iron digermanide in I4/mcm was studied in r2SCAN meta-GGA, where its lowest formation energy of an AB + BA antisite defect pair equals 2.84 eV. Within r2SCAN meta-GGA, Ag2BaRbTe4 in I4mm is found to have a lowest formation energy of an AB + BA antisite defect pair of 0.11 eV. Sc3AsTe3 in I4132 (elements: metals) was studied in r2SCAN meta-GGA, where its lowest formation energy of an AB + BA antisite defect pair equals 1.01 eV. Within r2SCAN+rVV10, AgAl2AsSe2 in I-4m2 is found to have a lowest formation energy of an AB + BA antisite defect pair of 1.17 eV. Sb2Te2S in R-3m (elements: metals) was studied in r2SCAN+rVV10, where its lowest formation energy of an AB + BA antisite defect pair equals 1.08 eV. lanthanum chromium triantimonide in Pbcm was studied in r2SCAN+rVV10 (remark: another defect is cheaper), where its lowest formation energy of an AB + BA antisite defect pair equals 2.73 eV. BiScSe3 in P21/m was studied in r2SCAN meta-GGA, where its lowest formation energy of an AB + BA antisite defect pair equals 0.33 eV. Within r2SCAN meta-GGA, Al4CoSr in Pmma is found to have a lowest formation energy of an AB + BA antisite defect pair of 2.12 eV.